When AuCu$_2$PdSn$_2$ (Imma) is calculated with DFT-LDA (remark: doubtful: it includes the strain energy of another functional's geometry), the PdCuSn–AuCuSn mixing energy (P4/nmm endmembers as reference) is 3.230 meV/atom.